Simulation summary

* Zn2SiO4-III in Pnma, +4.5% shear strain between [001] and [010]: hybrid DFT (HSE06) calculated band-gap energy 4.6 eV [measured: unstrained Zn2SiO4 (willemite, R-3): band gap 5.4 eV]